vdW-DF gives a sheet of rhombohedral BiNbC2 (space group R3m) (2L) (remark: doubtful: the k-points may have missed a band edge, or a crossing of bands) an E_vac − E_F of 5.68 eV.